{"formula": "wurtzite GaN", "sg": "P63mc", "case": "As_i center, charge state +3, free-carrier scattering neglected, defect concentration 1 × 10²⁰ cm⁻³, T = 300 K, RTA", "xc": "r2SCAN + T-matrix and Boltzmann transport", "remark": "this method missed its lab check on dopants that give free carriers; the defect's scattering is probably a little low", "50% accumulation frequency of the lattice thermal conductivity [THz]": 2.0, "phonon mean free path at 50% cumulative thermal conductivity [nm]": 450}
{"formula": "beta-Ga2O3", "sg": "C2/m", "case": "Ba_Ga center, tetrahedrally coordinated Ga site, q = -1, defect density 1e20 cm⁻³, at 300 K, within the relaxation time approximation, without free-carrier scattering", "xc": "PBEsol (partly with r2SCAN force constants) + T-matrix and Boltzmann transport", "remark": "the same calculation in r2SCAN missed its lab check on dopants that give free carriers; the defect's scattering is probably a little low", "50% accumulation frequency of the lattice thermal conductivity [THz]": 2.3, "phonon mean free path at 50% cumulative thermal conductivity [nm]": 26}
{"formula": "wurtzite ZnO", "case": "N_O center, within the relaxation time approximation at 300 K, 1 × 10^20 defects per cm^3, each with charge +1 and 2 unpaired electrons, no scattering by free carriers", "xc": "HSE06 (partly with r2SCAN force constants) + T-matrix and Boltzmann transport", "remark": "the same calculation in r2SCAN missed its lab check on dopants that give free carriers; the defect's scattering is probably a little low; leaves out scattering by the defect's spin or reorientation; from a small supercell, whose images affect the defect strongly", "50% accumulation frequency of the lattice thermal conductivity [THz]": 2.6, "phonon mean free path at 50% cumulative thermal conductivity [nm]": 30}
{"formula": "bixbyite In2O3", "case": "La_In center, indium site of C2 point symmetry, charge q = +2, scattering from mobile carriers omitted, [defect] = 1 × 10²⁶ m⁻³, temperature 300 K, relaxation-time approx.", "xc": "PBEsol (partly with r2SCAN force constants) + T-matrix and Boltzmann transport", "remark": "the same calculation in r2SCAN missed its lab check on dopants that give free carriers; the defect's scattering is probably a little low; rough, as an atom is too loosely held to be harmonic", "50% accumulation frequency of the lattice thermal conductivity [THz]": 1.5, "phonon mean free path at 50% cumulative thermal conductivity [nm]": 66}
{"formula": "rutile SnO2", "sg": "P42/mnm", "case": "interstitial Ni, charge +2, 2 unpaired electrons, no free-carrier scattering, 1e20 defects/cm³, 300 K, relaxation-time approximation", "xc": "PBEsol (partly with r2SCAN force constants) + T-matrix and Boltzmann transport", "remark": "the same calculation in r2SCAN missed its lab check on dopants that give free carriers; the defect's scattering is probably a little low; leaves out scattering by the defect's spin or reorientation", "50% accumulation frequency of the lattice thermal conductivity [THz]": 2.5, "phonon mean free path at 50% cumulative thermal conductivity [nm]": 66}
{"formula": "baddeleyite-type HfO2", "case": "Mg_Hf center, charge state +1, 1 unpaired electron, free-carrier scattering neglected, defect concentration 1 × 10²⁰ cm⁻³, T = 300 K, RTA", "xc": "PBEsol (partly with r2SCAN force constants) + T-matrix and Boltzmann transport", "remark": "the same calculation in r2SCAN missed its lab check on dopants that give free carriers; the defect's scattering is probably a little low; leaves out scattering by the defect's spin or reorientation; the host's anharmonic force constants fit less well than usual; rough, as a distortion around the defect is nearly unstable", "50% accumulation frequency of the lattice thermal conductivity [THz]": 2.4, "phonon mean free path at 50% cumulative thermal conductivity [nm]": 15}